{"formula": "gaseous AlH2(NHMe)", "case": "name: dihydrido(methylamido)aluminium", "xc": "ωB97X-D3(BJ)", "distance from central Al to ligand H [angstrom]": 1.581, "interatomic distance d(Al-N) [angstrom]": 1.768, "angle H-Al-H [degrees]": 124, "hydrogen–aluminum–nitrogen angle [degrees]": 118}
{"formula": "the transition state of the gas-phase ligand exchange SiH3N(CH3)2 + Al(C2H5)3 → SiH2(CH2CH3)(N(CH3)2) + AlH(C2H5)2", "case": "singlet path", "xc": "ωB97X-D3(BJ)", "interatomic distance R(Al-H) of the incipient bond [angstrom]": 1.69, "forming-bond Al-H Mayer BO": 0.42}
{"formula": "gaseous [AlH2(NEtMe)]2", "xc": "PBE0-D3(BJ)", "Al-H bond length (central atom to ligand) [angstrom]": 1.593, "Al-N bond length (central atom to ligand) [angstrom]": 1.961, "central Al atomic charge from intrinsic atomic orbitals [e]": 0.75, "Q_Bader of the central Al [e]": 2.33, "internuclear distance between the central atoms [angstrom]": 2.763}
{"formula": "gaseous AlH(NHMe)", "case": "name: hydrido(methylamido)aluminium", "xc": "ωB97X-D3(BJ)", "distance from central Al to ligand H [angstrom]": 1.602, "interatomic distance d(Al-N) [angstrom]": 1.775, "hydrogen–aluminum–nitrogen angle [degrees]": 115}